Li2PbSiS4 (I-42m): calculated and measured properties

### Band gap
| source | value | notes |
|---|---|---|
| measured | 2.51 eV | tetragonal |
| HSE06 | 3.05 eV | calculated |
| an optimally tuned hybrid with spin-orbit coupling | 2.50 eV | calculated |
| DD-r2SCANH with spin-orbit coupling | 2.53 eV | calculated |
| r2SCAN+rVV10 | 2.65 eV | calculated |
| r²SCAN | 2.65 eV | calculated |